compound  symmetry  system  functional  remark  formation enthalpy [eV]
AlB2-type MnB2  P6/mmm  neutral Mn vacancy, 24-atom cell, B-rich  DFT (PBE)  -  0.49
NaCl-type lanthanum antimonide  -  neutral vacant antimony site, 32-atom simulation cell, Sb-rich chemical potentials  DFT (PBE)  -  3.03
SiGe  P6_3/mmc, no. 194  neutral vacant germanium site, 32-atom simulation cell, Ge-rich chemical potentials  r2SCAN meta-GGA  doubtful: it includes the strain energy of another functional's geometry  3.50
MoSSe  P-3m1, no. 164  neutral selenium-on-molybdenum antisite, 24-site supercell, all Δμ = 0 relative to the elemental phases  DFT-LDA  doubtful: it includes the strain energy of another functional's geometry  5.45
Ni2B  I4/mcm  neutral B-on-Ni antisite, 24-atom cell, B-rich  SevenNet-l3i5 (machine-learned potential)  -  0.92
GeSi3O8  Cmmm, no. 65  neutral vacant oxygen site (site 3 of 3), 24-site supercell, all Δμ = 0 relative to the elemental phases  DFT (PBEsol)  -  4.86
ScAl3O6  Cm, no. 8  neutral vacant oxygen site (next to 2 Al and 1 Sc), 30-site supercell, all Δμ = 0 relative to the elemental phases  SevenNet-0 (machine-learned potential)  -  7.10
Hf2ZrSnO8  Fmm2, no. 42  neutral zirconium-on-hafnium antisite, 24-site supercell, all Δμ = 0 relative to the elemental phases  DFT (PBEsol)  doubtful: it relaxed to a cell whose proportions differ from the given one's by over 8%  0.29
Cd2STe  R3m  neutral Te-on-S antisite, 28-atom cell, from the pure elements  DFT (PBE)  doubtful: it includes the strain energy of another functional's geometry  0.61
LaAsTe  Pnma  neutral As-on-Te antisite, 24-atom cell, from the pure elements  DFT (PBEsol)  -  1.32
TaVN  P4/nmm, no. 129  neutral vacant tantalum site, 24-site supercell, all Δμ = 0 relative to the elemental phases  DFT (PBEsol)  -  2.97
Al  Fm-3m  neutral H interstitial, 27-atom cell, from the pure elements  DFT (PBE)  -  0.83
V2O5  Pnma  neutral V vacancy (5-fold site), 28-atom cell, O-rich  DFT (PBE)  -  3.85
InAlSe2  Cm, no. 8  neutral aluminum-on-indium antisite (site 1 of 3), 36-site supercell, all Δμ = 0 relative to the elemental phases  PBE+D3(BJ)  -  -0.39
niobium diselenide  P6_3/mmc, no. 194  neutral vacant selenium site, 24-atom simulation cell, Nb-rich chemical potentials  optB86b-vdW  doubtful: it includes the strain energy of another functional's geometry  1.09
Cs2AgBiF6  Fm-3m, no. 225  neutral silver-on-cesium antisite, 30-site supercell, all Δμ = 0 relative to the elemental phases  DFT (PBEsol)  -  4.38
Sb4S3SeTe2  -  neutral tellurium-on-antimony antisite (site 1 of 4) in a sheet, 20-site supercell, all Δμ = 0 relative to the elemental phases  DFT (PBE)  doubtful: it includes the strain energy of another functional's geometry  1.25
Sc5Al3N8  C2/m, no. 12  neutral vacant scandium site (site 2 of 3), 32-site supercell, all Δμ = 0 relative to the elemental phases  PET-OMat-S (machine-learned potential)  -  8.29
B2 MnPd  Pm-3m, no. 221  neutral vacant palladium site, 32-atom simulation cell, Mn-rich chemical potentials  SCAN  doubtful: it includes the strain energy of another functional's geometry  0.75
YNiAl  P-62m, no. 189  neutral aluminum-on-nickel antisite (9-fold site), 27-site supercell, all Δμ = 0 relative to the elemental phases  DFT (PBEsol)  -  0.44
GaAlP2  P3m1, no. 156  neutral vacant aluminum site (site 2 of 3), 36-site supercell, all Δμ = 0 relative to the elemental phases  DFT (PBEsol)  -  4.91
IGZO  R3m, no. 160  neutral vacant indium site, 28-site supercell, all Δμ = 0 relative to the elemental phases  PET-OMat-S (machine-learned potential)  -  8.14
NbTi3Si3Ge  Pm, no. 6  neutral silicon-on-titanium antisite (site 3 of 3), 32-site supercell, all Δμ = 0 relative to the elemental phases  r2SCAN meta-GGA  doubtful: it includes the strain energy of another functional's geometry  1.70
InSi2TaO8  I-4m2, no. 119  neutral vacant silicon site (site 2 of 2), 36-site supercell, all Δμ = 0 relative to the elemental phases  MACE-MPA-0 (machine-learned potential)  -  13.46